Simulation summary

MgCdS2 (Pmmn) | PBEsol | lowest zone-center optical phonon frequency (negative if imaginary) 62.46 cm⁻¹ | κ$_l$,avg (300 K) 3.784 W/(m·K) | Tr(κ$_L$)/3 at 300 K with zero isotopic mass variance 3.801 W/(m·K)
tetragonal ordered Sn$_{0.5}$Ge$_{0.25}$Si$_{0.25}$ (P$\bar{4}$m2, No. 115), P = 2 GPa | LDA | average volume per atom 26.6 Å^3/atom